First-principles data

We ran DFT-r2SCAN on Ta substituting for Zn in chalcopyrite ZnSnAs2 (I-42d) (10% Ta) and found that its cell length a is 5.893 angstrom, its unit-cell parameter c is 11.79 angstrom, its mean dopant–neighbour distance over the 4 closest atoms is 2.492 angstrom and its lattice volume change on a per-atom basis is 1.192 %. We ran r2SCAN+rVV10 on the (001) surface of Sc3Ag2Ga4 (C2/m) (14.5 Å film) and found that its specific surface energy is 1.34 J/m^2. When Cu3NbSeTe3 (R3m) is calculated with DFT-HSE06, the calculated max. energy gap near EF is 1.600 eV and the calculated energy of the lowest unoccupied state relative to the highest occupied state is 1.600 eV. When substitutional Hf on the Zr site (Hf_Zr) (13-fold site) in ZnZr6N (P-1) (1-in-18 replacement) is calculated with HISS, the DOS within ~0.4 eV of EF is 0.555 states/eV per atom. When a neutral Zn-on-Ag antisite defect (Zn_Ag) in ZnCu2AgSc4 (R-3m) (32-site supercell) is calculated with r2SCAN+SOC, the DOS within ~0.4 eV of EF is 0.744 states/eV per atom. We ran DFT-r2SCAN on a neutral Y-site vacancy (V_Y) in GaInYLa (P4mm) (32-site supercell) and found that its DOS within ~0.4 eV of EF is 0.604 states/eV per atom. When substitutional Nb on the Ti site (Nb_Ti) in TiSi2 (C2/c) (1-in-10 replacement) is calculated with DFT-PBEsol, the DOS within ~0.4 eV of EF is 0.309 states/eV per atom. We ran SevenNet-l3i5 (machine-learned potential) on a neutral Mg-on-Zn antisite (site 1 of 2) in MgZn2Te3 (Cmc21) (24-atom cell, from the pure elements) and found that its E_form is -0.76 eV. We ran GAM on Pt3MnSb8 (R-3) (remark: not the ground state) and found that its DOS within ~0.4 eV of EF is 0.344 states/eV per atom, its spin polarization P close to the Fermi level is -14.20 % and its largest local spin magnetic moment μ_spin is 3.319 μB. When substitutional Zr on the Y site (Zr_Y) in Ga2Co2Y (Cmme) (1-in-6 replacement) is calculated with MACE-MPA-0 (machine-learned potential), the substitution energy is 0.55 eV. We ran HSE06+D3 on an atomically thin sheet of ScSb5Se6Te3 (Cm) (N = 2 layers) (remark: doubtful) and found that its E_vac − E_VBM is 4.22 eV. When substitutional Sb on the Si site (Sb_Si) in Ba3SiO5 (P-43m) (1-in-4 replacement) is calculated with DFT-r2SCAN, the total spin moment per cell is 1 μB and the largest local spin magnetic moment μ_spin is 0.144 μB. When a (10-11) slab of HfB2 (≈15 Å thick, Hf → V substitution at the outermost Hf sites) is calculated with N12, the workfunction is 4.56 eV. We ran LAK on a (110)-oriented surface of LiCN (Pnma) (10.1 Å thin film) and found that its E_vac − E_VBM is 7.76 eV. When Sn2Pb2S3Te (P-1) is calculated with PET-OMAD-S (machine-learned potential), the GH is 25.97 GPa, the Young's modulus (Voigt–Reuss–Hill average) is 66.56 GPa, the νH is 0.281, the longitudinal sound velocity vl (polycrystalline) is 3.522 km/s, the transverse sound velocity vt of the polycrystalline aggregate is 1.943 km/s and the elastic Debye temperature θD is 216.4 K. We ran DFT-r2SCAN on a neutral Mg vacancy (site 2 of 2) in Mg4Ta3TiN8 (R-3m) (32-atom cell) and found that its avg. 1NN radial relaxation around the defect (+ outward, − inward) is 0.094 angstrom and its largest atomic shift in the host crystal is 0.105 angstrom. We ran HISS on a (001) slab of Zr3Se4 (≈12 Å thick, Se → Te substitution at the outermost Se sites) and found that its DOS within ~0.2 eV of EF is 0.243 states/eV per atom. When a (11-20)-oriented surface of Zn2Ni2NbTi (P-3m1) (8.5 Å thin film) is calculated with DFT-HSE06, the workfunction is 4.74 eV. When a (11-20)-oriented surface of FeRbO6I (P312) (5.0 Å thin film) is calculated with r2SCAN+rVV10, the largest local spin magnetic moment μ_spin is 2.801 μB. When a neutral Al vacancy in Sr2Ga3Al (P-6m2) (24-atom cell, from the pure elements) is calculated with DFT-r2SCAN, the E_form is 1.32 eV. When Al substituting for Mn in a sheet of CaMnCl4 (1 in 6) is calculated with DFT-HSE06, the calculated max. energy gap near EF is 4.520 eV, the total spin moment per cell is 24 μB and the largest local spin magnetic moment μ_spin is 4.563 μB. We ran DFT-r2SCAN on Y2PdGa7 (P-4m2) and found that its cell length a is 4.178 angstrom and its unit-cell parameter c is 10.65 angstrom. When substitutional Se on the Te site (Se_Te) in Mo2WS5Te (P3m1) (1-in-7 replacement) is calculated with r2SCAN+rVV10, the substitution energy is -1.11 eV. When a (001)-oriented surface of VTi2CN2 (I4/mmm) (12.7 Å thin film) is calculated with HISS, the DOS within ~0.2 eV of EF is 0.338 states/eV per atom.